DFT results

When the band of the symmetric stretch of H bonded to two Si (one mode per cell) at the reacting site after the step Si2H6(g) → Si2H5* + H* (at the two atoms of one dimer (bare Si and bare Ge)) on clean Si(001)-2×1 (2.4 nm² cell) is calculated with r2SCAN+rVV10 (remark: the product may have lower forms), the relative contribution of the named vibration to the band is 69 %. We ran r2SCAN+rVV10 on the band of the bend of OH bonded to Si (mixed with the Si-O stretch of OH bonded to Si; motion of the slab's own bonds; the lower in wavenumber of 2 such; one mode per cell) at the reacting site before the step O-H* + SiHCl3 → O-SiHCl2* + HCl on SiO<sub>2</sub> (amorphous, surface OH: 4.1 nm⁻²) (1.5 nm² supercell) (remark: one small patch, and a learned potential made the glass; less sure, as it couples to atoms that were held) and found that its relative contribution of the named vibration to the band is 62 %. When the band of the bend of NH bonded to two Si (the lower in wavenumber of 2 such; one mode per cell) at the reacting site before the step N-H* + Hf(NEtMe)4 → N-Hf(NEtMe)3* + HNEtMe on β-Si3N4(0001) with 6.0 NH2 and 6.0 NH per nm² (1.5 nm² cell) is calculated with r2SCAN+rVV10, the relative contribution of the named vibration to the band is 74 %.